Calculated properties

crystal; space group; system; theory; remark; result
reaction SiF* → F* + Si* on Si-terminated C49-TiSi2(021) (axes a < c < b); -; -; optB88-vdW//rev-vdW-DF2; "the same calculation in rev-vdW-DF2 missed its lab check; the surface itself rearranges"; forward activation barrier from the adsorbed reactant 0.97 eV
pristine W(110); -; "O atom (in ClMoO2; bonded to Mo, and to 2 W of the surface) of the adsorbed product of the step MoO2Cl2 → MoO2Cl* + Cl*, 0.88 nm⁻² coverage"; RPBE ΔSCF on r²SCAN+rVV10 geometries; "not checked against measurements; the product may have lower forms"; O 1s core-level shift (CLS) from O bound to Mo in gas-phase MoO2Cl2 after conversion to the vacuum scale by adding the adsorbate-free surface's work function -2.90 eV
gas-phase dissociative ionization e⁻ + AlMe(iPr) → AlMe + iPr⁺ + 2 e⁻; -; -; B2GP-PLYP-D3(BJ)//ωB97X-D3(BJ); not checked against measurements; thermochemical threshold Eth(0 K) 8.75 eV
diamond-cubic Ge; Fd-3m, no. 227; N-vacancy complex (N_{Ge}–V_{Ge}), at the measured lattice, charge -3, atom: N with 3 Ge at 1.95 to 1.96 Å, part of the defect; r²SCAN ΔSCF; "such values missed their lab check; one k-point can split like atoms by about 0.3 eV; less sure, as charge may have moved towards the hole"; "N 1s core-level binding energy shift relative to substitutional N on the Ge site in charge state -1 0.00 eV; N 1s XPS shift due to final-state effects (referenced to nitrogen substituting for germanium in the -1 charge state) 0.08 eV"